Si on As's site next to a vacancy of As in zinc-blende GaAs (F-43m) (charge -1, spin 1/2, about C1 symmetry) was studied in PBEsol on HSE06 geometries (remark: this charge is never the stable one), where its summed spin population Σρ(As) equals 0.36 electrons, its summed spin population Σρ(Ga) equals 0.63 electrons and its summed spin population Σρ(Si) equals 0.00 electrons.